DFT results

| Formula | Case | Method | Remark | Result |
|---|---|---|---|---|
| amorphous mixed oxide of indium, gallium and zinc in the atomic proportions 5:1:6 | O atom (bonded to 2 In and 1 Zn at 1.99 to 2.09 Å), defect-free, quenched sample 6 | DFT (r2SCAN) | such values missed their lab check; a learned potential made the glass | C_Q(¹⁷O) 4.06 MHz; EFG asymmetry parameter η 0.25 |
| amorphous ternary oxide containing indium and gallium in a mole ratio of 1 to 2 | O atom (bonded to 1 In and 2 Ga; 3.42 Å from the defect) at an O vacancy (charge 0; the missing O was bonded to 1 In and 2 Ga; nearest metals In at 1.6 Å, Ga at 1.7 Å, Ga at 2.4 Å, Ga at 3.2 Å and Ga at 3.7 Å) | LAK on r2SCAN geometries | such values missed their lab check; a learned potential made the glass | C_Q(¹⁷O) 4.28 MHz |
| amorphous ternary oxide containing gallium and zinc in a mole ratio of 5 to 1 | O atom (bonded to 3 Ga and 1 Zn; to 3 Ga without the defect; 3.45 Å from the defect) at interstitial H (charge +1; as a hydroxyl; nearest metals Ga at 2.5 Å, Ga at 2.6 Å, Ga at 2.6 Å, Ga at 2.7 Å and Ga at 3.3 Å) | HSE06 on r2SCAN geometries | such values missed their lab check; a learned potential made the glass; includes a lasting rearrangement of the glass | C_Q(¹⁷O) 4.26 MHz |
| amorphous ternary oxide containing indium and zinc in a mole ratio of 2 to 1 | O atom (bonded to 2 In and 2 Zn at 2.06 to 2.16 Å), defect-free, quenched sample 5 | DFT (r2SCAN) | such values missed their lab check; a learned potential made the glass | C_Q(¹⁷O) -1.79 MHz; EFG asymmetry parameter η 0.57 |
| amorphous ternary oxide containing indium and gallium in a mole ratio of 2 to 1 | O atom (bonded to 2 In and 1 Ga; 1.98 Å from the defect) at interstitial H (charge +1; as a hydroxyl; nearest metals In at 2.5 Å, In at 2.7 Å, Ga at 2.7 Å, In at 2.7 Å and In at 2.9 Å) | DFT (r2SCAN) | such values missed their lab check; a learned potential made the glass | C_Q(¹⁷O) 3.83 MHz; EFG asymmetry parameter η 0.62 |
| amorphous ternary oxide containing gallium and zinc in a mole ratio of 1 to 2 | O atom (bonded to 2 Ga and 1 Zn; 2.50 Å from the defect) at an O vacancy (charge +2; the missing O was bonded to 2 Ga and 1 Zn; nearest metals Zn at 2.8 Å, Ga at 2.9 Å, Ga at 3.0 Å, Zn at 3.0 Å and Ga at 3.3 Å) | HSE06 on r2SCAN geometries | such values missed their lab check; a learned potential made the glass; includes a lasting rearrangement of the glass | C_Q(¹⁷O) 4.22 MHz |
| amorphous mixed oxide of indium, gallium and zinc in the atomic proportions 2:3:1 | O atom (bonded to 1 In, 1 Ga and 1 Zn; 3.05 Å from the defect) at an O vacancy holding one H (charge -1; as H on metal; the missing O was bonded to 1 In, 2 Ga and 1 Zn; nearest metals In at 1.6 Å, Ga at 2.0 Å, Ga at 2.1 Å, Zn at 2.7 Å and Ga at 3.5 Å) | LAK on r2SCAN geometries | such values missed their lab check; a learned potential made the glass; it may ionize in a larger cell; metals trap two of the electrons, and in HSE06 such forms are almost never as stable as charge +1 | C_Q(¹⁷O) 4.26 MHz |
| amorphous ternary oxide containing gallium and zinc in a mole ratio of 1 to 5 | O atom (bonded to 3 Zn; 2.94 Å from the defect) at an O vacancy holding one H (charge -1; as H on metal; the missing O was bonded to 1 Ga and 2 Zn; nearest metals Ga at 1.5 Å, Zn at 1.5 Å, Zn at 1.9 Å, Zn at 3.1 Å and Zn at 3.2 Å) | LAK on r2SCAN geometries | such values missed their lab check; a learned potential made the glass; it may ionize in a larger cell; metals trap two of the electrons, and in HSE06 such forms are almost never as stable as charge +1 | C_Q(¹⁷O) 2.05 MHz |
| amorphous mixed oxide of indium, gallium and zinc in the atomic proportions 1:4:1 | O atom (bonded to 1 In, 2 Ga and 1 Zn; 3.28 Å from the defect) at interstitial H (charge +1; as a hydroxyl; nearest metals Ga at 2.4 Å, Zn at 2.5 Å, Ga at 3.1 Å, Ga at 3.2 Å and Ga at 3.3 Å) | DFT (r2SCAN) | such values missed their lab check; a learned potential made the glass; includes a lasting rearrangement of the glass; the sign means little, as η is near 1 | C_Q(¹⁷O) -1.59 MHz; EFG asymmetry parameter η 0.98 |
| amorphous mixed oxide of indium, gallium and zinc in the atomic proportions 1:2:1 | O atom (neighbours Ga at 1.87 Å (which has 5 O), Ga at 1.88 Å (3 O), In at 2.08 Å (5 O); 2.57 Å from the defect) at an O vacancy (charge 0; the missing O was bonded to 1 In and 2 Ga; nearest metals Ga at 1.6 Å, Ga at 1.6 Å, In at 2.9 Å, Ga at 3.1 Å and Zn at 3.1 Å) | LAK on r2SCAN geometries | such values missed their lab check; a learned potential made the glass | C_Q(¹⁷O) 3.83 MHz; EFG asymmetry parameter η 0.21 |
| amorphous mixed oxide of indium, gallium and zinc in the atomic proportions 1:3:6 | O atom (bonded to 1 Ga and 3 Zn; 3.77 Å from the defect) at interstitial H (charge +1; as a hydroxyl; nearest metals Ga at 2.4 Å, Ga at 2.5 Å, Zn at 2.8 Å, In at 3.4 Å and Zn at 3.5 Å) | LAK on r2SCAN geometries | such values missed their lab check; a learned potential made the glass | C_Q(¹⁷O) 2.46 MHz |
| amorphous ternary oxide containing indium and zinc in a mole ratio of 1 to 2 | O atom (bonded to 3 Zn at 1.87 to 1.92 Å), defect-free, quenched sample 5 | DFT (r2SCAN) | such values missed their lab check; a learned potential made the glass | C_Q(¹⁷O) 2.43 MHz; EFG asymmetry parameter η 0.38 |
| a-In2O3 | O atom (bonded to 4 In; 3.10 Å from the defect) at an O vacancy (charge +2; the missing O was bonded to 3 In; nearest metals In at 2.2 Å, In at 2.3 Å, In at 2.4 Å, In at 3.1 Å and In at 3.2 Å) | DFT (r2SCAN) | such values missed their lab check; a learned potential made the glass | C_Q(¹⁷O) -2.55 MHz; EFG asymmetry parameter η 0.12 |
| amorphous mixed oxide of indium, gallium and zinc in the atomic proportions 4:1:1 | O atom (bonded to 3 In and 1 Zn at 1.99 to 2.17 Å), defect-free, quenched sample 5 | DFT (r2SCAN) | such values missed their lab check; a learned potential made the glass | C_Q(¹⁷O) -1.38 MHz; EFG asymmetry parameter η 0.57 |
| amorphous ternary oxide containing indium and zinc in a mole ratio of 5 to 1 | O atom (bonded to 3 In at 2.08 to 2.14 Å), defect-free, quenched sample 5 | DFT (r2SCAN) | such values missed their lab check; a learned potential made the glass; the sign means little, as η is near 1 | C_Q(¹⁷O) 4.28 MHz; EFG asymmetry parameter η 0.90 |
| amorphous In-Ga-Zn oxide (In:Ga:Zn = 3:2:1) | O atom (bonded to 3 In; 2.94 Å from the defect) at interstitial H (charge +1; as a hydroxyl; nearest metals In at 2.4 Å, In at 2.6 Å, Ga at 3.0 Å, In at 3.1 Å and In at 3.3 Å) | LAK on r2SCAN geometries | such values missed their lab check; a learned potential made the glass | C_Q(¹⁷O) 4.21 MHz |